orthorhombic HfSb₃Zr₂ (space group Cmcm) / DFT-r2SCAN / site moments (Hf): 0.03 μB / site moments (Zr): 0.04 μB
triclinic Cl₂IInSn (space group P1) / r2SCAN+rVV10 shifted to the HSE06 gap / refractive index at 589 nm (at 30° from a): 2.48 / refractive index at 589 nm (at 16° from b): 2.51 / refractive index at 589 nm (at 47° from c): 2.82
monoclinic Ce₂La₃N₆Pu (space group C2/m) / DFT-r2SCAN / electrons per atom (filled shells, Ce 4f): 1.0 / band centre from the Fermi level (filled shells, Ce 4f): -1.16 eV / electrons per atom (filled shells, Pu 6d): 1.6 / band centre from the Fermi level (filled shells, Pu 6d): -2.83 eV / electrons per atom (filled shells, Pu 5f): 5.0 / band centre from the Fermi level (filled shells, Pu 5f): -1.41 eV
monoclinic AsRh₄Sn₃ (space group Pm) / DFT-r2SCAN / energy of formation: -0.50 eV/atom
Zr2Mn3Ga (space group P63/mmc) / DFT-r2SCAN / plasma frequency: 1.91 eV / rms Fermi velocity: 1.78 ×10⁵ m/s / resistivity times mean free path: 25.9 ×10⁻¹⁶ Ω m² / lowest plasma frequency: 1.84 eV / highest plasma frequency: 2.03 eV / resistivity times mean free path along best axis: 23.4 ×10⁻¹⁶ Ω m²
orthorhombic Pd₂SbSc (space group Pmmn) / DFT-r2SCAN / electrons per atom (filled shells, Sc 3d): 1.8 / band centre from the Fermi level (filled shells, Sc 3d): -2.87 eV / electrons per atom (filled shells, Pd 4d): 9.4 / band centre from the Fermi level (filled shells, Pd 4d): -3.55 eV / electrons per atom (filled shells, Sb 5s): 1.5 / band centre from the Fermi level (filled shells, Sb 5s): -10.52 eV
tetragonal B₂CaCo₂ (space group I4/mmm) / DFT-r2SCAN / permittivity at 633 nm (ε1): 0.22 / permittivity at 633 nm (ε2): 12
monoclinic CMn₂₀Si₁₂ (space group P2/m) / DFT-r2SCAN / site moments (C): -0.33 μB
orthorhombic Ba₃OP₃Ta (space group Pnma) / r2SCAN+rVV10 / field gradient Vzz (Ta): -11.9 ×10²¹ V/m² / field gradient's asymmetry (Ta): 0.50 / quadrupole coupling size (Ta): 911 MHz / highest NQR line (Ta): 190 MHz / field gradient Vzz (O): -0.31 ×10²¹ V/m² / field gradient's asymmetry (O): 0.98
orthorhombic AlSr₂Zn (space group Amm2) / DFT-r2SCAN / permittivity at 633 nm (ε1): -4.9 / permittivity at 633 nm (ε2): 10
orthorhombic Ag₅Ca₆Ir (space group Cmmm) / DFT-r2SCAN / interband ε2 (0.5 eV): 34 / interband ε2 (0.75 eV): 25 / interband ε2 (1 eV): 22 / interband ε2 (1.25 eV): 17 / interband ε2 (1.5 eV): 14 / interband ε2 (2 eV): 8.9
tetragonal NbO₄Ru (space group I4₁md) / DFT-r2SCAN / colour CIELAB (L*): 62 / colour CIELAB (a*): 2 / colour CIELAB (b*): -1 / colour CIELAB (C*): 2
Mo2CrB2 (space group P4/mbm) / DFT-r2SCAN / quadrupole coupling size (Cr): 13.2 MHz / highest NQR line (Cr): 6.61 MHz / field gradient Vzz (B): 0.16 ×10²¹ V/m² / field gradient's asymmetry (B): 0.25 / quadrupole coupling size (B): 0.154 MHz / highest NQR line (B): 0.078 MHz
RaCu3O4 (space group Cmmm) / r2SCAN+U / mean Bader basin volume (Ra): 27.9 Å³ / mean Bader basin volume (Cu): 13.7 Å³ / mean Bader basin volume (O): 14.4 Å³
CaCuN (space group Cmcm) / r2SCAN shifted to the HSE06 gap / refractive index at long wavelengths: 2.75 / electronic permittivity: 7.57 / refractive index at 589 nm: 2.79 / birefringence at long wavelengths: 1.230 / birefringence at 589 nm: 1.028 / onset of direct absorption at 1 per μm: 1.47 eV
LiIn(IO3)4 (space group P-1) / r2SCAN+rVV10 / elastic constant (C24): -12.7 GPa / elastic constant (C25): 8.4 GPa / elastic constant (C26): -2.9 GPa / elastic constant (C34): -13.9 GPa / elastic constant (C35): -1.3 GPa / elastic constant (C36): 5.4 GPa
hexagonal As₄Pd₆Y (space group P6̄m2) / DFT-r2SCAN / interband ε2 (0.5 eV): 87 / interband ε2 (0.75 eV): 59 / interband ε2 (1 eV): 45 / interband ε2 (1.25 eV): 28 / interband ε2 (1.5 eV): 18 / interband ε2 (2 eV): 13
orthorhombic HfMg₃Pt₂ (space group Pmc2₁) / DFT-r2SCAN / volume: 18.4 Å³/atom
TlTi2(PO4)3 (space group R-3c) / DFT-r2SCAN / bulk over shear modulus: 2.08 / longitudinal sound speed: 7.19 km/s / transverse sound speed: 3.89 km/s / mean sound speed: 4.34 km/s / Debye temperature: 547 K / minimum lattice thermal conductivity: 1.5 W/(m K)
monoclinic Dy₂Mo₃O₁₀(SeO₃)₂·H₂O (space group P2₁/m) / DFT-r2SCAN / field gradient Vzz (H): 3.50 ×10²¹ V/m² / field gradient's asymmetry (H): 0.15 / quadrupole coupling size (H): 0.242 MHz / highest NQR line (H): 0.191 MHz
orthorhombic AuNaO₄Pt (space group Imma) / DFT-r2SCAN / energy of formation: -0.71 eV/atom
cubic O₃PbV / r2SCAN+U / electrons per atom (filled shells, Pb 6s): 1.9 / band centre from the Fermi level (filled shells, Pb 6s): -6.87 eV / electrons per atom (filled shells, Pb 6p): 0.8 / band centre from the Fermi level (filled shells, Pb 6p): -5.17 eV / electrons per atom (filled shells, V 3d): 3.0 / band centre from the Fermi level (filled shells, V 3d): -4.03 eV
rhombohedral Ge₄Ni₂Pd (space group R3̄m) / DFT-r2SCAN / reflectance (450 nm): 58 % / reflectance (550 nm): 54 % / reflectance (633 nm): 56 % / reflectance (650 nm): 57 %
Ni8Rh2Ge (space group C2/m) / DFT-r2SCAN / computed band gap: 0.00 eV